Within PBEsol, Sc2Ga4AlInO12 [C2, No. 5] is found to have a mixing energy relative to ScGa2AlO6 and ScGa2InO6 in the C2/c structure of 14.49 meV atom⁻¹.